Calculated properties

## amorphous In-Zn-O with In:Zn = 1:5, In atom (bonded to 5 O; to 4 O without the defect; 3.72 Å from the defect) at an O vacancy holding one H (charge -1; as H on metal; the missing O was bonded to 2 In and 2 Zn; nearest metals Zn at 1.8 Å, In at 2.3 Å, In at 2.4 Å, Zn at 2.7 Å and Zn at 3.6 Å)
LAK on r2SCAN geometries results
remark: such values missed their lab check, which had only other elements; a learned potential made the glass; it may ionize in a larger cell; metals trap two of the electrons, and in HSE06 such forms are almost never as stable as charge +1
¹¹⁵In quadrupolar coupling constant C_Q: -230 MHz

## amorphous Al2O3 on amorphous InGaZnO4, O atom (bonded to 1 H at 0.99 Å and 2 Al at 1.77 to 1.99 Å; bonded to the added H; 4.1 Å into the amorphous Al2O3 from the interface) at an O vacancy with added H (charge +3; 3.4 Å into the amorphous Al2O3 from the interface) in a stack
PBEsol ΔSCF on HSE06 geometries results
remark: atoms' shifts narrowly missed their lab check; one small model of the interface; includes a wider rearrangement of the stack; atoms move off their sites; the passivant doesn't stay bonded at the defect
O 1s BE shift (reference: mean peak position inside the amorphous Al₂O₃, defect absent): 1.36 eV
O 1s ΔBE (initial-state part, ref. mean BE inside a-Al₂O₃ without the defect): 1.12 eV
final-state contribution to the O 1s core-level shift relative to the mean line inside defect-free amorphous Al₂O₃: 0.24 eV

## Cp adsorbed on Al-terminated NiAl(100)
rev-vdW-DF2 results
nearest-neighbour C_ads–Al_surf distance: 2.04 Å
longest C-C bond length in the adsorbate: 1.57 Å

## gaseous Hf(NEt2)2, name: bis(diethylamido)hafnium
G0W0@ωB97X-D3(BJ)//ωB97X-D3(BJ) results
remark: not checked against measurements
BE of occupied level 7 (levels counted from the highest, degeneracies grouped): 12.6 eV
BE of occupied level 8 (levels counted from the highest, degeneracies grouped): 13.0 eV
BE of occupied level 9 (levels counted from the highest, degeneracies grouped): 13.5 eV
BE of occupied level 10 (levels counted from the highest, degeneracies grouped): 14.0 eV
BE of occupied level 11 (levels counted from the highest, degeneracies grouped): 14.4 eV
BE of occupied level 12 (levels counted from the highest, degeneracies grouped): 15.9 eV

## ZnCl₂ (bulk) in Pna21, etch reaction ZnCl2(s) + 2 pyridine(g) → ZnCl2(py)2(g) (py = pyridine)
ωB97M-V//r2SCAN+rVV10 results
remark: only r2SCAN+rVV10 has a lab check's verdict
energy change of the overall reaction per etched atom: -0.54 eV

## AB-type Ni-on-Ni(111) thermal ALD (A = Ni(acac)2, B = N₂H₄), doses: 10 Pa for 2 s then 100 Pa for 10 s, with 5 s purges, acac: acetylacetonate
a mean-field microkinetic model on RPBE//rev-vdW-DF2 (worse than guessing on published processes) results
remark: this model missed its lab check; the model has no sink for the precursor's carbon, so any that stays limits growth; saturation is unsure, as dense layers rebuild the surface; no growth of Ni; that may be false, as this functional puts deposition too far uphill
net growth per cycle of nickel at a deposition temperature of 100 °C: 0.00 atoms/nm²
net growth per cycle of nickel at a deposition temperature of 200 °C: 0.00 atoms/nm²
net growth per cycle of nickel at a deposition temperature of 300 °C: 0.00 atoms/nm²
net growth per cycle of nickel at a deposition temperature of 400 °C: 0.00 atoms/nm²

## amorphous In-Zn-O with In:Zn = 1:3, O atom (bonded to 1 In and 3 Zn; 2.98 Å from the defect) at an O vacancy (charge +2; the missing O was bonded to 1 In and 3 Zn; nearest metals Zn at 2.1 Å, Zn at 2.1 Å, In at 2.5 Å, Zn at 2.8 Å and In at 3.3 Å)
HSE06 on r2SCAN geometries results
remark: such values missed their lab check; a learned potential made the glass
nuclear quadrupole coupling constant C_Q of ¹⁷O: -2.22 MHz

## zinc-blende GaAs, Ir atom occupying a Ga lattice site, charge 0, spin 1, about Cs symmetry, nucleus: As with 1 Ir at 2.40 Å and 3 Ga at 2.45 to 2.49 Å, 2.4 Å from the atom with the most spin, mean of 2 alike
DD-PBE0 on HSE06 geometries results
remark: the ground state is unsure
⁷⁵As NQCC: 24.9 MHz
N↑ − N↓ in the atom's Voronoi cell: 0.131 electrons

## monoclinic ZrO₂, complex of a Hf atom occupying a Zr lattice site and an Al atom occupying a Zr lattice site, charge 0, spin 1/2, about C1 symmetry, nucleus: O with 3 Zr at 2.05 to 2.20 Å, 2.76 Å from the atom with the most spin
DD-PBE0 on HSE06 geometries results
remark: a lower, rearranged state exists
Fermi contact hyperfine coupling a_iso of ¹⁷O: -8.11 MHz
anisotropic ¹⁷O hyperfine coupling constant b (A∥ = a + 2b): -7.29 MHz
N↑ − N↓ in the atom's Voronoi cell: 0.041 electrons

## monoclinic Ga₂O₃, Be atom occupying a Ga lattice site, q = +1 defects at 1x10^20 cm^-3 on fourfold (tetrahedral) Ga sites, ignoring scattering from mobile carriers
HSE06 (partly with r2SCAN force constants) + T-matrix and Boltzmann transport results
remark: the same calculation in r2SCAN missed its lab check on dopants that give free carriers; the defect's scattering is probably a little low
average rate of phonon scattering by defects at 1.5 THz from bond-stiffness changes alone: 7.3 ns⁻¹
average rate of phonon scattering by defects at 2 THz from bond-stiffness changes alone: 39 ns⁻¹
average rate of phonon scattering by defects at 3 THz from bond-stiffness changes alone: 95 ns⁻¹
average rate of phonon scattering by defects at 4 THz from bond-stiffness changes alone: 95 ns⁻¹
average rate of phonon scattering by defects at 6 THz from bond-stiffness changes alone: 100 ns⁻¹

## c-Si, complex of a Cr interstitial defect and a substitutional Sn impurity, charge +1, spin 5/2, about C2v symmetry, nucleus: Cr with 9 Si at 2.48 to 2.78 Å and 1 Sn at 2.84 Å, part of the defect and with the most spin
HSE06 hybrid DFT results
remark: transition-metal guests' couplings missed their lab check; the orbital term is left out, and may be large
⁵³Cr A-tensor principal component of smallest magnitude: 17.4 MHz
⁵³Cr principal hyperfine coupling constant (intermediate in magnitude): 17.5 MHz
strongest principal component of the chromium-53 hyperfine interaction: 17.5 MHz
core-polarization correction to the Fermi-contact hyperfine coupling of chromium-53: 42.7 MHz

## MoCl₄ adsorbate on a tetragonal MoSi₂(112) slab with Si termination and a pre-existing I adlayer of 5.6 atoms nm⁻², surface cell area 1.24 nm²
RPBE//rev-vdW-DF2 results
remark: the same calculation in rev-vdW-DF2 missed its lab check on clean surfaces; the surface itself rearranges; the layer rearranges into a higher form than its reference, and a lower one may exist; the search may have missed a lower arrangement of the layer
adsorption energy, with more negative values meaning stronger binding: 2.20 eV